amorphous SiO$_{2}$ bearing 4.1 OH groups per square nanometer, surface O atom (bonded to Si, and to Hf of the adsorbate; accepting an H bond from O; 0.1 Å below the adsorbate-free surface's top heavy atom) beside reacted Hf(NEt2)4 (turned into C16H41HfN4 (with H from the slab, on O)), adsorption density 0.34 nm⁻² by r2SCAN on r2SCAN+rVV10 geometries (remark: one small patch, and a learned potential made the glass; the surface is metastable, as it has a lower form; other products may be lower) → ground-state QTAIM charge of O -1.51 e, q$_{Bader}$(O) with the core hole (hole charge included) -0.86 e